Within DFT-r2SCAN, L12 Pd3Ti (+1.5% biaxial strain in the (111) plane) is found to have a mean Fermi velocity of 2.197 10⁵ m/s, an energy relative to the unstrained cell of 7.708 meV/atom and a mean in-plane stress, positive in tension of 5.395 GPa.

Ti2N (P-3m1) (on the lattice of Hf2N) was studied in HSEsol, where its mean Fermi velocity equals 3.495 10⁵ m/s.